Calculated properties

crystal & space group & system & theory & result \\
\hline
tetragonal Sr$_2$H$_2$ClBr & No. 99 & +2.25% shear strain between [110] and [001] & SevenNet-l3i5 (machine-learned potential) & elastic strain energy 0.697 meV atom⁻¹; τ 0.464 GPa \\
orthorhombic titanium orthosilicate & No. 65 & -2.25% uniaxial strain along [100], other dimensions held & rigid-ion Morse (force field) & elastic strain energy 7.276 meV atom⁻¹; uniaxial stress (tension positive) -11.44 GPa \\